ZrY₂N₂ (Immm, #71) / phonons alone in r²SCAN, at 300 K / r2SCAN electron mean free path at 300 K, including any spin-orbit correction: 3.9 nm / r2SCAN electron-phonon resistivity at 300 K, SOC-corrected where applicable: 38.29 μΩ-cm
Sc3Hf2N4 (C2/m) / the Boltzmann equation for a metal (on r²SCAN's electron-phonon coupling, with PBEsol's spin-orbit correction) / r2SCAN electron mean free path at 300 K, including any spin-orbit correction: 5.1 nm / r2SCAN electron-phonon resistivity at 300 K, SOC-corrected where applicable: 55.12 μΩ-cm / line resistivity at 8 nm linewidth and 300 K (square cross-section, r2SCAN with any spin-orbit coupling correction): 69.8 μΩ-cm / Drude momentum relaxation time of electrons at 300 K in r2SCAN, with any spin-orbit coupling correction included: 10.6 fs / ratio of worst-direction to best-direction resistivity in r2SCAN, after any SOC correction: 1.48 / lowest principal value of ρ_e-ph at 300 K from r2SCAN with any correction for spin-orbit interaction: 46.68 μΩ-cm